Computed values

Compound & Case & Method & Remark & Thermochemical reaction threshold ΔE(0 K) [eV] \\
\hline
the gas-phase dissociative ionization e⁻ + SiH3(StBu) → SiH3 + StBu⁺ (rearranged) + 2 e⁻ & - & ωB97M-V//ωB97X-D3(BJ) & not checked against measurements & 9.96 \\
gas-phase dissociative electron attachment e⁻ + AlHMe2 → AlMe2⁻ + H & - & r²SCAN-D4//ωB97X-D3(BJ) & not checked against measurements & 2.73 \\
dissociative electron attachment to gas-phase SFBr yielding SBr⁻ + F & - & CCSD(T)//ωB97X-D3(BJ) & not checked against measurements & 0.86 \\
the gas-phase dissociative ionization e⁻ + SeH(SMe) → Se(SMe)⁺ + H + 2 e⁻ & - & ωB97M-V//ωB97X-D3(BJ) & not checked against measurements & 11.26 \\
the gas-phase dissociative electron attachment e⁻ + Fe(NO) → Fe⁻ + NO & - & r²SCAN-D4//ωB97X-D3(BJ) & not checked against measurements; a ground state's spin is unsure & 1.46 \\
the gas-phase ion-pair formation e⁻ + ReF5 → ReF4⁺ + F⁻ + e⁻ & - & B2GP-PLYP-D3(BJ)//ωB97X-D3(BJ) & not checked against measurements & 10.45 \\
gas-phase dissociative electron attachment e⁻ + GeMe2F → GeMeF⁻ + CH3 & - & CCSD(T)//ωB97X-D3(BJ) & not checked against measurements & 1.00 \\
the gas-phase ion-pair formation e⁻ + MoMeF2 → MoF2⁻ + CH3⁺ + e⁻ & - & PBE0-D3(BJ)//ωB97X-D3(BJ) & not checked against measurements; a ground state's spin is unsure & 11.22 \\
gas-phase dissociative ionization e⁻ + AsH2Ph → AsHPh + H⁺ + 2 e⁻ & - & ωB97M-V//ωB97X-D3(BJ) & not checked against measurements & 16.39 \\
gas-phase dissociative ionization e⁻ + CH2NHMe → CH3NHCH⁺ + H + 2 e⁻ & parent molecule: methylaminomethyl radical & PBE0-D3(BJ)//ωB97X-D3(BJ) & not checked against measurements & 10.81 \\
the gas-phase ion-pair formation e⁻ + BH2(NHMe) → BH(NHMe)⁺ + H⁻ + e⁻ & - & ωB97M-V//ωB97X-D3(BJ) & not checked against measurements & 10.30 \\
gas-phase dissociative electron attachment e⁻ + NEtMe → CH3NCHCH3 + H⁻ & parent molecule: ethylmethylaminyl radical & PBE0-D3(BJ)//ωB97X-D3(BJ) & not checked against measurements & 0.76 \\